Simulation summary

Crystal & Space group & System & Functional & Remark & Result & experimental value \\
\hline
BiSbS3 & P-1 & neutral Sb vacancy, 30-atom cell, from the pure elements & r2SCAN & doubtful: it includes the strain energy of another functional's geometry & formation energy 2.24 eV & - \\
beta-nickel monoaluminide & - & (110) facet, t_film = 8.2 Å & PET-OMat-S (machine-learned potential) & - & surface energy 1.55 J/m² & - \\
Hf2TiS3Se3 & #8 & - & r2SCAN+D3(BJ) & - & hole mass (harmonic mean over directions) 0.263 m_e & - \\
GaBSb2 & #115 & neutral Sb interstitial, 32-atom cell, chemical potentials of the pure elements & r2SCAN & - & formation energy 3.20 eV & - \\
4H-silicon carbide & - & neutral C-site vacancy (site 2 of 2), 72-atom simulation cell & r2SCAN & - & mean outward shift of the defect site's first shell of neighbours -0.019 Å; largest shift of a host atom 0.033 Å & - \\
chalcopyrite MgSiN2 & I-42d & neutral N vacancy, 32-atom cell & PBE0 & doubtful: the moment doesn't fit the electron count, so bands are partly filled on this k-mesh & theoretical widest gap near the Fermi level 2.098 eV; theoretical gap between filled and empty levels 0.000 eV; net spin moment of the cell 0.750 μB; largest spin moment on one atom 0.101 μB & undoped MgSiN2 (Pna21): band gap 5.6 eV (X-ray emission and absorption) \\
Sb2Te3 & R-3m & neutral Te vacancy (6-fold site), 35-atom cell, Sb-rich & PET-OMat-S+D3(BJ) (machine-learned potential) & - & formation energy 1.47 eV & - \\
calcium metavanadate (CaV2O6) & #12 & (110) facet, t_film = 6.8 Å & PBEsol & - & electron affinity 4.67 eV & - \\
orthorhombic BaCl2 & Pnma & (010) surface, 4.7 Å film & PBEsol & - & surface energy 0.19 J/m² & - \\
InGaSb2 & P3m1 & (11-20) surface, 6.8 Å film & PBE & - & ionization potential 4.89 eV & - \\
CdBiS2Br & #12 & (100) facet, t_film = 13.2 Å & PBE & - & surface energy 0.29 J/m² & - \\
wurtzite aluminium phosphide & - & (10-10) facet, t_film = 6.7 Å & HSE06@PBE & - & theoretical smallest direct gap 2.934 eV & bulk AlP (F-43m): smallest direct gap 3.6 eV (298 K) \\